First-principles data

crystal, method, remark, energy change on adsorbing an isolated atom on the surface (negative if bound) [eV]
a single Ag adatom on Ag(111), r²SCAN+rVV10, this method missed its lab check on metal adatoms, -2.398
single Ru atom adsorbed on Rh(111) at a biaxial strain of −3%, r²SCAN+rVV10, this method missed its lab check on metal adatoms; the slab's magnetism may be an artefact, -4.521